Computed values

## Ga5Al2PAs6 (Cm), tin dopant on an aluminum site (Sn_Al) (site 2 of 2), 1 in 6
DFT-PBE results
substitution energy E_sub: 1.62 eV